First-principles data

Calculations on the $\mathrm{Fe_{Ga}}$-$\mathrm{Li_{i}}$ associate in wurtzite GaN (spin-5/2 center with charge +1, near-Cs symmetry) with r2SCAN on HSE06 geometries yield a total iron spin population of 4.00 electrons, a total gallium spin population of 0.12 electrons, a total lithium spin population of 0.01 electrons and a total nitrogen spin population of 0.87 electrons.
With r2SCAN on HSE06 geometries, we obtain for Fe on Ga's site next to Li on Ga's site in beta-Ga2O3 (space group C2/m) (charge -1, spin 2, on the Ga site with 4 O at a mean 1.84 Å and the Ga site with 6 O at a mean 2.00 Å, about C1 symmetry) a total iron spin population of 3.35 electrons, a total gallium spin population of 0.04 electrons, a total lithium spin population of 0.00 electrons and a total oxygen spin population of 0.61 electrons.